Simulation summary

r²SCAN predicts that Ni₂Te (P6₃/mmc) has a calculated density of 8.740 g/cm^3, a mean nearest-neighbour distance of 2.498 Å, a cell length a of 3.762 Å, a length of lattice vector c of 7.595 Å and an average nearest-neighbor distance at the 7-coordinate Ni site of 2.519 Å.